Simulation summary

ωB97M-V without VV10//ωB97X-D3(BJ) gives gaseous BeI2 (name: beryllium diiodide) (remark: not checked against measurements) a mean static electronic polarizability of 12.6 Å³. transition-state theory on optB88-vdW//r²SCAN+rVV10 gives the reaction [C2H4S2]H* + MoO2Cl2 → [C2H4S2]MoO2Cl* + HCl at a full inhibitor layer of 1,2-ethanedithiol (bound by ethanedithiol + NH2* → C2H5S2* + NH3; 3.4 per nm²) on amorphous Si3N4 with 4.3 NH2 and 4.3 NH per nm² (1.16 nm² cell, gas at 10 Pa) (remark: not checked against measurements; its edge-sharing tetrahedra may be unusually reactive; one patch of a glass that a learned potential made; the reference layer relaxed to a lower form; the slab has a lower form; with estimated vibrations) a Arrhenius activation energy of the reaction from the adsorbed state (400 °C) of 0.87 eV, a log10 of the rate constant of the reaction from the adsorbed state in s⁻¹ (400 °C) of 6.7, a log10 of the reverse rate constant in s⁻¹ (400 °C) of 8.3 and a log10 of the reaction probability per collision (400 °C) of -6.3. LAK ΔSCF on r²SCAN geometries predicts that an O atom (neighbours Zn at 1.88 Å (which has 4 O), Zn at 1.98 Å (3 O), Zn at 2.04 Å (4 O), In at 2.49 Å (6 O); 2.61 Å from the defect) at an O vacancy holding one H (charge +1; as H on metal; the missing O was bonded to 1 In and 3 Zn; nearest metals Zn at 1.8 Å, Zn at 2.0 Å, In at 2.2 Å, Zn at 2.6 Å and Ga at 3.3 Å) in amorphous InGaZnO4 (a-InGaZnO4) (remark: not checked against measurements; a learned potential made the glass; without the cell's charged background, about 0.2 eV higher per unit of positive charge) has a core-level O 1s binding-energy shift (relative to its element's mean in the defect-free film) of -0.21 eV. r2SCAN gives the 96 O atoms in amorphous phase of In-Ga-Zn-O with 3:1:2 cation stoichiometry (defect-free quenched configuration #4) (remark: not checked against measurements; a learned potential made the glass) a mean initial-state O 1s binding-energy shift (of the 5 bonded to 1 In and 3 Zn, relative to the mean of all) of 0.21 eV. PBEsol predicts that Sc-doped wurtzite GaN with Sc on 50% of cation sites, confined to alternate (0001) planes (no applied stress or strain, modeled with a Ga24Sc24N48 cell) (remark: not checked against measurements) has a static permittivity perpendicular to c (at fixed strain) of 12.33 and a static permittivity along c (at fixed strain) of 14.33. HSE06 on r²SCAN+rVV10 geometries predicts that Y-doped wurtzite Al0.75Sc0.25N with Y on 8.33% of cation sites (biaxially strained (+3%) (0001) film, single Al32Sc12Y4N48 SQS, coherent polarization reversal through the layered hexagonal phase) (remark: not checked against measurements) has a switching barrier of 109.3 meV per formula unit. PBE0-D3(BJ)//ωB97X-D3(BJ) gives the gas-phase ion-pair formation e⁻ + GeH4 → GeH3⁺ + H⁻ + e⁻ (remark: not checked against measurements) a thermochemical threshold energy at 0 K of 10.89 eV. r²SCAN+rVV10 predicts that the band of the bend of OH bonded to three Zn (mixed with the wag of OH2 bonded to Zn; the lower in wavenumber of 2 such; 4 modes per cell) on hydroxylated wurtzite ZnO(10-10), with 3.0 terminal OH, 3.0 bridging OH and 3.0 H2O per nm² (1.3 nm² cell) (remark: not checked against measurements) has an infrared intensity (per cell, field normal to the surface) of 17 km/mol. r²SCAN+rVV10 gives a W dopant on an Al site in AlSb (aluminium antimonide) (remark: this charge state isn't settled) a Bader charge of the W atom (defect charge -1) of 0.41 e. PBEsol (partly with r²SCAN force constants) + T-matrix and Boltzmann transport gives Mn on a lattice site in Si (elemental silicon) (defect conc. 1E20/cm³, zero charge, 3 unpaired e⁻) (remark: the same calculation in r2SCAN missed its lab check; leaves out scattering by the defect's spin or reorientation; rough, as its electronic state depends on the k-points; rough, as an atom is too loosely held to be harmonic) a reduction of the lattice thermal conductivity at 300 K of 79 % and an added thermal resistivity at 300 K of 29 m K/kW. ωB97M-V/SMD//B3LYP-D4 predicts that the aqueous cleavage of the Si-N bond of Si(NH2)2(OH)-N(SiH3)2 (a cluster model of silicon nitride) by water (3 further explicit waters, in pure water, associative path) (remark: this method missed its lab check) has an electronic energy of the reactant complex relative to the separated reactants of -41.9 kJ/mol, an electronic energy of the first transition state relative to the separated reactants (Si-O forms and 2 H transfers) of 5.5 kJ/mol, an electronic energy of the intermediate relative to the separated reactants (adduct) of -61.2 kJ/mol, an electronic energy of the second transition state relative to the separated reactants (Si-N breaks and 2 H transfers) of 1.7 kJ/mol and an electronic energy of the product complex relative to the separated reactants of -98.6 kJ/mol. r2SCAN gives a Zn atom (neighbours O at 1.87, 1.94 and 2.02 Å; nearest metal Zn at 2.65 Å; 2.05 Å from the defect) at an O vacancy (charge +1; the missing O was bonded to 1 Ga and 3 Zn; nearest metals Zn at 1.4 Å, Zn at 2.1 Å, Zn at 2.2 Å, Ga at 2.3 Å and Zn at 3.4 Å) in amorphous gallium-zinc oxide (1:5 Ga:Zn) (remark: not checked against measurements; a learned potential made the glass; the isotropic part lacks core polarization; this form is never the stable one in HSE06) an isotropic ⁶⁷Zn hyperfine coupling of 173 MHz, a principal ⁶⁷Zn hyperfine value (smallest in size) of 161 MHz, a principal ⁶⁷Zn hyperfine value (middle in size) of 164 MHz and a principal ⁶⁷Zn hyperfine value (largest in size) of 194 MHz. transition-state theory on optB88-vdW//r²SCAN+rVV10 predicts that trimethoxy(phenyl)silane adsorbed on methylated a-SiO2 representing SiOCH, with surface densities of 2.8 nm⁻² for Si-CH3 and 1.4 nm⁻² for OH (surface cell area 1.45 nm²) (remark: not checked against measurements; one patch of a glass that a learned potential made; the slab may have a lower form) has a Arrhenius activation energy of molecular desorption (250 °C) of 1.32 eV, a log10 of the rate constant of molecular desorption in s⁻¹ (150 °C) of 4.0, a log10 of the rate constant of molecular desorption in s⁻¹ (250 °C) of 7.0, a log10 of the rate constant of molecular desorption in s⁻¹ (350 °C) of 9.0 and a log10 of the rate constant of molecular desorption in s⁻¹ (450 °C) of 10.5. PBE0-D3(BJ)//ωB97X-D3(BJ) gives the gas-phase dissociation Ti(C5Me5)(OMe)3 → Ti(C5Me5)(OMe)2 + OCH3 (remark: not checked against measurements) a bond dissociation energy at 0 K of 3.45 eV. PBEsol + Landauer transport predicts that the MnP-type NiSi(010) / 4 atomic planes of bcc Mo(110) / MnP-type NiSi(010) junction (bottom-to-top order, 3:13:3 commensurate interface supercell (surface cells per layer), max. strain 3.3%, layer-to-layer twist of close-packed rows 1°, then 1°) (remark: the same calculation in r2SCAN missed its lab check on sharp joins of pure metals; an idealized interface; a lower structure may exist) has a specific resistance of 2.72 fΩ m², a mean electron reflection probability of 61.6 % and a Landauer conductance per area of 0.2266 ×10¹⁵ S/m². r2SCAN predicts that O on N's site next to a vacancy of N in rock-salt TiN in Fm-3m (in the lowest form on its migration path) (remark: a rival form or path lies close; not checked against measurements) has a relaxation volume of 0.2 Å³.